DFT results

BEEF-vdW on rev-vdW-DF2 geometries run on bare Ni(111), ordered monolayer of the alkyne C8H6 (R-C≡CH → RCC* + ½ H2, R = phenyl) (remark: not checked against measurements; a small difference, which magnifies errors) finished: energy change per molecule added on taking the packing density from 3.21 to 3.85 per nm² (negative if energy is released) = -1.8 eV, energy change per molecule added on taking the packing density from 3.85 to 4.81 per nm² (negative if energy is released) = -0.7 eV